Computed values

At the r²SCAN ΔSCF on r²SCAN+rVV10 geometries level, a C atom (in C3H5O2; bonded to 2 H and 2 C) of reacted EtCOOH (split into C3H5O2 (on Si) and H (on O)) on dried a-SiO2 with strained, exposed Si atoms and 1.4 free OH groups per nm² (coverage 0.69 × 10¹⁴ cm⁻²) (remark: its lab check passed, but had no case like this; one small patch, and a learned potential made the glass; the surface is metastable, as it has a lower form; other products may be lower) shows a C 1s core ionization energy (relative to the vacuum level of the surface with no adsorbate, calibrated using one experimental peak) of 291.46 eV.